DFT results

Sc5ZnIn3 [P63/mcm] was studied in r²SCAN, where its colour CIELAB (L*) equals 74, its colour CIELAB (a*) equals 3, its colour CIELAB (b*) equals 9 and its colour CIELAB (C*) equals 9. Ti10Ga3As3 [P-62m] was studied in r²SCAN, where its field gradient Vzz (Ga) equals 6.59 ×10²¹ V/m², its field gradient's asymmetry (Ga) equals 0.66, its quadrupole coupling size (Ga) equals 27.2 MHz, its highest NQR line (Ga) equals 14.6 MHz, its field gradient Vzz (As) equals 6.97 ×10²¹ V/m² and its field gradient's asymmetry (As) equals 0.79. SrEuH2Br2 [P4mm] was studied in r²SCAN, where its electron density of states mass equals 0.39 m_e, its effective density of conduction states at 300 K equals 6.1e+18 per cm³, its distance to the next conduction band of its spin equals 0.76 eV, its distance to the conduction bottom of the other spin equals 0.20 eV, its hole density of states mass equals 31 m_e and its effective density of valence states at 300 K equals 4.4e+21 per cm³. ScMnC2 [P6_3/mmc] was studied in r²SCAN, where its bulk modulus equals 175 GPa. Mg2Ag8Ga [C2/m] was studied in r²SCAN, where its states at the Fermi level equals 0.27 per eV per atom. La5Au4Zn [P4/mmm] was studied in r²SCAN, where its bulk modulus equals 66 GPa. Within r²SCAN, BaMgPF [P4/nmm] is found to have a bulk over shear modulus of 1.66, a longitudinal sound speed of 4.86 km/s, a transverse sound speed of 2.81 km/s, a mean sound speed of 3.12 km/s, a Debye temperature of 330 K and a minimum lattice thermal conductivity of 0.74 W/(m K). Within r²SCAN, NiPtSb4 [P2/m] is found to have a field gradient Vzz (Ni) of 1.47 ×10²¹ V/m², a field gradient's asymmetry (Ni) of 0.28, a quadrupole coupling size (Ni) of 5.75 MHz and a highest NQR line (Ni) of 2.91 MHz. Within r²SCAN, SrMoNiP2 [I-4m2] is found to have a mean Bader charge (Sr) of 1.45 e, a mean Bader charge (Mo) of 0.70 e, a mean Bader charge (Ni) of 0.01 e and a mean Bader charge (P) of -1.07 e. Within r²SCAN, K3NaW2O8 [C2/c] is found to have a calculated least direct gap of 5.61 eV and a calculated band gap with spin-orbit coupling of 5.59 eV. Nb3VMo [C2/m] was studied in r²SCAN, where its elastic constant (C46) equals -24.1 GPa. Li4PbNiO6 [C2] was studied in r2SCAN+U, where its mean Bader charge (Li) equals 0.90 e, its mean Bader charge (Pb) equals 2.08 e, its mean Bader charge (Ni) equals 1.52 e and its mean Bader charge (O) equals -1.20 e.